Calculated properties

NiSi(010) surface step SiH3F(ad) → SiH2F(ad) + H(ad) (Ni/Si-terminated, cell edges b < a < c) by rev-vdW-DF2 (remark: the barrier may be too low, as DFT didn't follow the whole path) → Si-H distance in the transition state (breaking bond) 2.24 Å, magnitude of the transition state's imaginary frequency (rigid slab) 452 cm-1, net Bader charge on the adsorbate in the transition state -0.05 e, zero-point correction to the forward barrier -0.06 eV
bromellite (beryllium monoxide), Nb replacing Be (Nb_Be), growth conditions chosen to minimise the dopant's formation energy, chemical potentials of 0 eV (Nb) and -1.51 eV (Be) referenced to the elements by r2SCAN with HSE06 band edges (remark: not converged with the cell's size; an unsure finite-size correction; not checked against measurements) → formation energy with Fermi level at valence band top (charge +3) -5.73 eV, formation energy with Fermi level at valence band top (charge +2) -3.05 eV, formation energy with Fermi level at valence band top (charge -3) 31.96 eV, formation energy with Fermi level at valence band top (charge -4) 41.15 eV, formation energy with Fermi level at valence band top (charge -5) 51.22 eV
α-cristobalite SiO2(101) with 4.9 single silanols per nm², band of the antisymmetric N-C stretch of CH3 bonded to N (mixed with the rock of CH3 bonded to N; 3 modes per cell) at the reacting site after the step O-H* + Mo(NMe2)4 → O-Mo(NMe2)3* + HNMe2, 1.6 nm² cell by rev-vdW-DF2 (remark: the product may have lower forms) → mean length of the stretching bonds 1.464 Å
bare anatase TiO2(101), O atom (bonded to H and C, and to Ti of the surface; donating an H bond to O) of intact adsorbed iPrOH, coverage 0.86 per nm² by PBEsol ΔSCF on r2SCAN+rVV10 geometries (remark: not checked against measurements) → core-level O 1s binding-energy shift (relative to O bonded to H and C in gaseous iPrOH) 0.05 eV
GaN (wurtzite), Zn content 12.5% and Ge content 12.5% of cation sites, stress-free, Ga36Zn6Ge6N48 SQS supercell, one configuration by hybrid DFT (HSE06) (remark: the same calculation in r2SCAN+rVV10 missed its lab check) → optical permittivity perpendicular to c 5.19, optical permittivity along c 5.35
WN (Pm-3m), dissolved Ca, rich limits set by the pure elements or spontaneous vacancies, ignoring other compounds by PBEsol on r2SCAN geometries (remark: not checked against measurements) → equilibrium activation energy of diffusion as an interstitial, from its most stable site (W-rich) 6.80 eV, equilibrium activation energy of diffusion as an interstitial, from its most stable site (N-rich) 6.80 eV
In-Ga-O in the amorphous phase (In:Ga at. ratio 1:1), In atom (bonded to 6 O at 2.10 to 2.45 Å), undefected host, quenched structure no. 5 by LAK on r2SCAN geometries (remark: such values missed their lab check, which had only other elements; a learned potential made the glass; the sign means little, as η is near 1) → quadrupole coupling C_Q of ¹¹⁵In -200 MHz
hydroxylated monoclinic HfO2(-111) surface (2.3 terminal OH/nm², 2.3 bridging OH/nm²), F atom (bonded to Ta, and to Hf of the surface; F-Ta 2.19 Å, F-surface Hf 2.10 Å) of intact adsorbed TaF5, surface coverage 0.76 nm⁻² by HSE06 ΔSCF on r2SCAN+rVV10 geometries (remark: its lab check passed, but had no case like this; partly dissociated, with a bond stretched by over 18%; a bond of the surface opens) → core-level F 1s binding energy (from the vacuum level of the adsorbate-free surface, calibrated to one measured line) 690.06 eV
gas-phase dissociative electron attachment e⁻ + WO2(NEt2)2 → WO2(NEt2)⁻ + NEt2 by ωB97M-V//ωB97X-D3(BJ) (remark: not checked against measurements) → thermochemical threshold energy at 0 K 2.04 eV
InGaZnO4 (P2/m), Zn on Ga's site next to a vacancy of Ga, with its cations ordered, net spin 0 μB at charge -2 and 1 μB at charge -3, in a metastable form at charge -2 by HISS (remark: one charge is never the lowest (negative U); may be a broken-symmetry spin state; a lower electronic state was found; the pair isn't bound at some charges; the carrier's state changes on the way, so the curve is extrapolated; the carrier changes its orbital on the way; from an extrapolated curve; such barriers missed their lab check, and real ones can be far lower) → classical capture barrier from the configuration-coordinate curves (electron capture at charge -2) 0.05 eV
added La atom in a-Ta50N32O18, atom relaxed after insertion at the largest voids, unweighted mean over sites by DFT (r2SCAN) (remark: not checked against measurements; a learned potential made the glass; the glass settled further at some sites) → solution energy (against bulk La) -2.35 eV
[Cr(SO4)(OH)(H2O)4](aq), octahedral, quartet, ligand bound by 1 sulfuryl O; ligand, in any protonation state: sulfate by B3LYP-D4/C-PCM with 12 explicit outer waters → mean bond length from Cr to the ligand's sulfuryl O 1.969 Å, mean bond length from Cr to hydroxide 1.917 Å, mean bond length from Cr to water 2.034 Å, number of hydrogen bonds donated to the outer waters 7, number of hydrogen bonds accepted from the outer waters 8
Ge-doped BaZrO3 perovskite (1 Ge replacing Zr per 8 f.u.), unstressed C2/m structure, pseudo-cubic axes ordered a ≤ b ≤ c by DFT-PBEsol (remark: the same calculation in PBEsol on the r2SCAN+rVV10 structure missed its lab check; its symmetry isn't settled) → optical permittivity along a 4.93, optical permittivity along b 4.95, optical permittivity along c 4.95
the gas-phase insertion Si(CH3)4 + SiHCl → CH3SiHClSi(CH3)2CH3 by transition-state theory with Eckart tunneling on PW6B95-D3(BJ)//ωB97X-D3(BJ) (remark: the same calculation in ωB97M-V missed its lab check on rates; may be far slower at low pressure) → log10 of the rate constant in cm³ molecule⁻¹ s⁻¹ (100 °C, high-pressure limit) -22.8, log10 of the rate constant in cm³ molecule⁻¹ s⁻¹ (200 °C, high-pressure limit) -21.1, log10 of the rate constant in cm³ molecule⁻¹ s⁻¹ (300 °C, high-pressure limit) -19.9, log10 of the rate constant in cm³ molecule⁻¹ s⁻¹ (400 °C, high-pressure limit) -19.0
H interstitial near the SiO2/4H-SiC(11-20) interface, depth of 2.2 Å in amorphous SiO2 from interface 1, 1 O neighbor(s) in charge state +1, 1 O neighbor(s) in charge state -1 by TASK (remark: one site in one model; a metastable level in HSE06; the defect moves or rebonds away from this site; the H stays a proton, with its electrons on the stack's own atoms; its depth differs with its charge; the same calculation in HSE06 missed its lab check) → transition level above valence band of 4H-SiC (0/-1) 1.33 eV
near-interfacial In_i defect in an a-Al2O3/a-InGa3Zn2O8 stack, 1.7 Å inward from interface 1 in amorphous InGa3Zn2O8, bonded to 5 O at q = +3 and to 3 O + 1 Zn at q = +1 by hybrid DFT (HSE06) (remark: one site in one model) → net spin moment (charge state +3) 0.00 μB, length of the In atom's shortest bond, to O (charge state +3) 2.039 Å, intrinsic atomic orbital (IAO) charge of the In atom (charge state +3) 1.21 e
near-interface O vacancy with both H and F added, for a-SiO2 on a-InGaZnO4, within non-crystalline SiO2, 1.6 Å from interface no. 1 by DFT (r2SCAN) (remark: one site in one model; includes a wider rearrangement of the stack; not checked against measurements) → binding energy (positive if bound) relative to a free H atom and a free F atom (charge +2 before and after) 8.79 eV, binding energy (positive if bound) relative to a free H atom and a free F atom (Fermi level at the VBM of amorphous InGaZnO4) 8.79 eV, binding energy (positive if bound) relative to a free H atom and a free F atom (Fermi level at mid-gap of amorphous InGaZnO4) 8.79 eV, binding energy (positive if bound) relative to a free H atom and a free F atom (Fermi level at the CBM of amorphous InGaZnO4) 8.79 eV
aqueous cleavage of the Si-O bond of SiF-O at a bridgehead of the cage Si(OSiH2O)3SiH (a cluster model of SiO2) by HF2⁻, plus 3 explicit H2O, etchant conc. 1 M, proceeding associatively by ωB97M-V/C-PCM//B3LYP-D4 (remark: this method missed its lab check) → Gibbs energy of the reactant complex relative to the separated reactants (25 °C) 34.1 kJ/mol, Gibbs energy of the first transition state relative to the separated reactants (Si-F forms, 25 °C) 49.3 kJ/mol, Gibbs energy of the intermediate relative to the separated reactants (adduct, 25 °C) 15.9 kJ/mol, Gibbs energy of the second transition state relative to the separated reactants (Si-O breaks and H transfer, 25 °C) 42.7 kJ/mol, Gibbs energy of the product complex relative to the separated reactants (25 °C) -16.1 kJ/mol
(110) surface of silicon with every outermost atom terminated by a single hydrogen atom, etch step Br2(g) → Br (held as an anion, near the surface but with no covalent bond to it) + Br (on the site's own Si and its neighbour Si), with the surface's Si-Si (the named bond) parted (the first reaction of Br2 near the Si-Si chain bond of (*Si)(*SiH)SiBr2; once the site has reacted with 1 HBr), in-plane cell area of 1.25 nm² by rev-vdW-DF2//r2SCAN+rVV10 (remark: not checked against measurements) → adsorption energy before reaction (negative if bound) -0.44 eV, reaction energy (from the separated reactants to the product) -0.19 eV
Ta vacancy in a stack of amorphous SiO2 between TaN(001) electrodes with 4.0 more O per nm², outermost electrode layer at interface 1, site coordinated by 5 N + 1 O, 8.0×10¹³ cm⁻² by LAK (remark: one site in one model; includes another atom's leaving its site; only its sign was checked against measurements) → shift of the electron barrier (positive if the effective work function rises) -0.07 eV
ZnF2(110) slab, reaction Zn* + 2 F* + CH3CN(g) → Zn vacancy + ZnF2(CH3CN)(g) at a top Zn atom (originally bonded to 5 F), cell area 1.65 nm² by ωB97M-V//r2SCAN+rVV10 (remark: not checked against measurements) → overall reaction energy per atom removed 3.21 eV
SiH3-SiH3 + F⁻ in water, Si-Si bond cleavage (cluster model of silicon), plus 6 explicit H2O, etchant conc. 1 M, proceeding associatively by ωB97M-V/C-PCM//B3LYP-D4 (remark: this method missed its lab check) → Gibbs energy of the reactant complex relative to the separated reactants (25 °C) 31.0 kJ/mol, Gibbs energy of the first transition state relative to the separated reactants (Si-F forms, 25 °C) 60.3 kJ/mol, Gibbs energy of the first intermediate relative to the separated reactants (adduct, 25 °C) 51.5 kJ/mol, Gibbs energy of the second intermediate relative to the separated reactants (with the bond broken and a new group on the center, 25 °C) 78.7 kJ/mol, Gibbs energy of the third intermediate relative to the separated reactants (with the bond broken and a new group on the center, 25 °C) 72.0 kJ/mol, Gibbs energy of the product complex relative to the separated reactants (25 °C) -45.6 kJ/mol
lanthanum- and tungsten-doped TiO2 anatase (2 La and 1 W in place of titanium in 16 formula units), most favorable arrangement found, P1 symmetry, no external stress, a ≤ b in the ideal anatase frame by r2SCAN+rVV10 (remark: this method missed its lab check; the cell is polar, so this may be a frozen ferroelectric's response) → soft-mode frequency along a 235 cm-1, soft-mode frequency along b 240 cm-1, soft-mode frequency along c 288 cm-1, soft-mode share of the ionic permittivity along a 0.20, soft-mode share of the ionic permittivity along b 0.22, soft-mode share of the ionic permittivity along c 0.11
amorphous In-Ga-Zn oxide (In:Ga:Zn = 4:2:3), O atom (neighbours Ga at 1.83 Å (which has 4 O), Zn at 2.00 Å (4 O), In at 2.11 Å (5 O); 2.72 Å from the defect) at an O vacancy (charge 0; the missing O was bonded to 2 In and 2 Zn; nearest metals Zn at 1.8 Å, In at 1.9 Å, Zn at 2.1 Å, In at 2.4 Å and Ga at 3.4 Å), 1 eV broadening, energy scale calibrated to ZnO's measured peak by r2SCAN with half a core hole (remark: such values missed their lab check; a learned potential made the glass) → peak energy of the O K-edge absorption (5th of 5 peaks) 547.1 eV